Calculated properties

At the r2SCAN meta-GGA level, the Ni 2p photoelectron line of Co1 Ni3 Si8 [Pm-3m] (reference: NiAl, in space group 221) shows a core-electron binding energy (CEBE) measured from the Fermi level of 854.45 eV, a chemical shift of the core level of 1.65 eV, a ΔBE (initial-state contribution) of 1.59 eV and a final-state contribution to the core-level shift of 0.07 eV.
According to HSE06 hybrid DFT, the W 4f7/2 photoelectron line of B7 W1 Y3 [Cmcm] has a core-electron binding energy (CEBE) measured from the Fermi level of 30.98 eV.
According to r2SCAN meta-GGA, the Mg 2p photoelectron line of Mg2 Pd1 [Fd-3m] (reference: magnesium, in space group 194) has a core-electron binding energy (CEBE) measured from the Fermi level of 49.12 eV, a chemical shift of the core level of -0.38 eV, a ΔBE (initial-state contribution) of -0.68 eV and a final-state contribution to the core-level shift of 0.29 eV.
At the r2SCAN meta-GGA level, the Sr 3d photoelectron line of F2 O1 Sb2 Sr2 Ti2 [I4/mmm] (reference: strontium, in space group 225) shows a core-electron binding energy (CEBE) measured from the Fermi level of 134.10 eV, a chemical shift of the core level of -0.10 eV, a ΔBE (initial-state contribution) of -1.14 eV and a final-state contribution to the core-level shift of 1.04 eV.
At the r2SCAN meta-GGA level, the Zr 3d photoelectron line of Al2 Fe1 Zr6 [P-62m] (reference: zirconium, in space group 194) shows a core-electron binding energy (CEBE) measured from the Fermi level of 178.55 eV, a chemical shift of the core level of -0.25 eV, a ΔBE (initial-state contribution) of -0.29 eV and a final-state contribution to the core-level shift of 0.04 eV.
At the r2SCAN meta-GGA level, the B 1s photoelectron line of CuAl2-type dichromium boride (reference: ZrB2, in space group 191) shows a core-electron binding energy (CEBE) measured from the Fermi level of 187.38 eV, a chemical shift of the core level of -0.52 eV, a ΔBE (initial-state contribution) of -0.31 eV and a final-state contribution to the core-level shift of -0.20 eV.
At the r2SCAN meta-GGA level, the V 2p photoelectron line of C3 Ga1 V4 [P6_3/mmc] (reference: vanadium, in space group 229) shows a core-electron binding energy (CEBE) measured from the Fermi level of 513.29 eV, a chemical shift of the core level of 1.19 eV, a ΔBE (initial-state contribution) of 1.18 eV and a final-state contribution to the core-level shift of 0.01 eV.
According to HSE06 hybrid DFT, the Au 4f7/2 core level of ScAuGe [P63mc] has a core-electron binding energy (CEBE) measured from the Fermi level of 84.87 eV.
According to r2SCAN meta-GGA, the Pt 4f photoelectron line of Cu3Au-type VPt3 (reference: platinum, in space group 225) has a core-electron binding energy (CEBE) measured from the Fermi level of 71.66 eV, a chemical shift of the core level of 0.59 eV, a ΔBE (initial-state contribution) of 0.31 eV and a final-state contribution to the core-level shift of 0.28 eV.
According to r2SCAN meta-GGA, the Ge 3d core level of hexagonal Mn3Ge [P63/mmc] (reference: germanium, in space group 227) has a core-electron binding energy (CEBE) measured from the Fermi level of 28.96 eV, a chemical shift of the core level of -0.40 eV, a ΔBE (initial-state contribution) of -0.08 eV and a final-state contribution to the core-level shift of -0.32 eV.
At the r2SCAN meta-GGA level, the Si 2p photoelectron line of ordered NiGe0.25Si0.75 [P2_1/m] (reference: silicon, in space group 227) shows a core-electron binding energy (CEBE) measured from the Fermi level of 99.31 eV, a chemical shift of the core level of 0.52 eV, a ΔBE (initial-state contribution) of 0.89 eV and a final-state contribution to the core-level shift of -0.37 eV.
At the r2SCAN meta-GGA level, the Cu 2p photoelectron line of Cu1 In2 La1 Pd4 [R-3m] (reference: copper, in space group 225) shows a core-electron binding energy (CEBE) measured from the Fermi level of 932.31 eV, a chemical shift of the core level of -0.39 eV, a ΔBE (initial-state contribution) of -0.66 eV and a final-state contribution to the core-level shift of 0.26 eV.
At the r2SCAN meta-GGA level, the N 1s photoelectron line of hexagonal ditantalum nitride [P-31m] (reference: TiN, in space group 225) shows a core-electron binding energy (CEBE) measured from the Fermi level of 398.33 eV, a chemical shift of the core level of 1.16 eV, a ΔBE (initial-state contribution) of 0.96 eV and a final-state contribution to the core-level shift of 0.21 eV.
According to r2SCAN meta-GGA, the Ag 3d photoelectron line of Ag5 Ba5 Zn2 [C2/m] (reference: silver, in space group 225) has a core-electron binding energy (CEBE) measured from the Fermi level of 368.62 eV, a chemical shift of the core level of 0.32 eV, a ΔBE (initial-state contribution) of 0.33 eV and a final-state contribution to the core-level shift of -0.01 eV.
At the HSE06 hybrid DFT level, the O 1s photoelectron line of O1 Zr3 [R-3c] shows a core-electron binding energy (CEBE) measured from the Fermi level of 531.18 eV.
At the r2SCAN meta-GGA level, the P 2p photoelectron line of Ba1 Ni2 P2 [I4/mmm] (reference: CoP, in space group 62) shows a core-electron binding energy (CEBE) measured from the Fermi level of 128.26 eV, a chemical shift of the core level of -1.24 eV, a ΔBE (initial-state contribution) of -1.17 eV and a final-state contribution to the core-level shift of -0.07 eV.
At the HSE06 hybrid DFT level, the Si 2p3/2 core level of Zr2Si [I4/mcm] shows a core-electron binding energy (CEBE) measured from the Fermi level of 98.30 eV.
At the r2SCAN meta-GGA level, the In 3d photoelectron line of Au1 Ca2 In2 Pd3 [P3m1] (reference: indium, in space group 139) shows a core-electron binding energy (CEBE) measured from the Fermi level of 443.67 eV, a chemical shift of the core level of -0.23 eV, a ΔBE (initial-state contribution) of -0.24 eV and a final-state contribution to the core-level shift of 0.01 eV.
At the r2SCAN meta-GGA level, the Ti 2p core level of TiS [P-6m2] (reference: titanium, in space group 194) shows a core-electron binding energy (CEBE) measured from the Fermi level of 454.33 eV, a chemical shift of the core level of 0.53 eV, a ΔBE (initial-state contribution) of 0.54 eV and a final-state contribution to the core-level shift of -0.01 eV.
According to r2SCAN meta-GGA, the Ga 2p photoelectron line of Ga3 Ru1 Y1 [Pm-3m] (reference: gallium, in space group 64) has a core-electron binding energy (CEBE) measured from the Fermi level of 1116.11 eV, a chemical shift of the core level of -0.29 eV, a ΔBE (initial-state contribution) of -0.34 eV and a final-state contribution to the core-level shift of 0.06 eV.
According to HSE06 hybrid DFT, the Ta 4f7/2 photoelectron line of C40 tantalum disilicide [P6_222] has a core-electron binding energy (CEBE) measured from the Fermi level of 22.21 eV.
At the r2SCAN meta-GGA level, the Ir 4f photoelectron line of Al9 Ir2 [P2_1/c] (reference: iridium, in space group 225) shows a core-electron binding energy (CEBE) measured from the Fermi level of 60.64 eV, a chemical shift of the core level of -0.16 eV, a ΔBE (initial-state contribution) of -0.70 eV and a final-state contribution to the core-level shift of 0.55 eV.
According to r2SCAN meta-GGA, the In 3d photoelectron line of In3 Ir1 [Pnma] (reference: indium, in space group 139) has a core-electron binding energy (CEBE) measured from the Fermi level of 443.93 eV, a chemical shift of the core level of 0.03 eV, a ΔBE (initial-state contribution) of -0.05 eV and a final-state contribution to the core-level shift of 0.08 eV.